DFT results

HfZrO4 (space group I41/a) | PBEsol | ΔH_f -3.53 eV atom⁻¹
phenacite-type Ge3N4 | PBE (remark: doubtful: it includes the strain energy of another functional's geometry) | ΔH_f 0.02 eV atom⁻¹; vs measured: Ge3N4 (phase not stated): formation enthalpy -15.7 kcal/mol (298 K)